We ran r2SCAN+D4, averaged at 300 K on ZrGeTe4 (space group Cmc2_1, no. 36) and found that its mean hole mass is 0.51 mₑ.